DFT results

1. polar orthorhombic HfO<sub>2</sub> in Pca2<sub>1</sub>, hydrogen–lanthanum complex (H<sub>i</sub>–La<sub>Hf</sub>), charge +1, spin 1/2, about C1 symmetry, nucleus: H with 1 O at 0.97 Å, 2 Hf at 2.40 to 2.43 Å and 1 La at 2.87 Å, part of the defect, 3.94 Å from the atom with the most spin: DFT-HSE06 (remark: a lower, rearranged state exists; the electron may be partly the host's own) isotropic ¹H HFCC a<sub>iso</sub> -0.23 MHz, ¹H dipolar hyperfine coupling T (A∥ = a<sub>iso</sub> + 2T) 0.88 MHz, local spin population from Voronoi analysis 0.000 electrons
2. interfacial N dangling bond backed by two Si and one Ga, with F added, in Si<sub>3</sub>N<sub>4</sub> on the polar faces of GaN, 1.1 Å deep in a-Si<sub>3</sub>N<sub>4</sub> on Ga-face GaN (0001), interface 1: DFT-r2SCAN (remark: one site in one model; shallow levels aren't counted; a lower structure may be missing; the passivant doesn't stay bonded at the defect; the defect moves or rebonds away from this site) equilibrium charge state with E<sub>F</sub> = E<sub>VBM</sub> of GaN -1 e, stable charge q at the GaN conduction-band edge Fermi level position -2 e
3. interstitial O in amorphous In-Ga-Zn oxide (In:Ga:Zn = 4:1:1), mean over sites: r2SCAN + transition-state theory (remark: a learned potential made the glass; not checked against measurements; it may sooner change its charge at most sites; a lower hop is often missed) log₁₀ of the minimum-barrier O–O bond-hopping rate to another pair of O (per s), charge 0, at 100 °C 0.3, log₁₀ of the minimum-barrier O–O bond-hopping rate to another pair of O (per s), charge 0, at 250 °C 4.0, log₁₀ of the minimum-barrier O–O bond-hopping rate to another pair of O (per s), charge 0, at 400 °C 6.0
4. reaction Mo(C6H6)2* → Mo(cyclo[CCHCHCHCHCH])(C6H6)* + H* on Si-terminated tetragonal MoSi2(112) precovered with 19.4 Mo per nm², lateral cell area: 1.65 nm²: r2SCAN+rVV10//rev-vdW-DF2 (remark: the same calculation in rev-vdW-DF2 missed its lab check on clean surfaces' barriers; the surface itself rearranges; an adsorbed state may be short-lived; the barrier may be far too high, as the path may not begin at the reactant's lowest pose) activation barrier relative to the adsorbed reactant 1.68 eV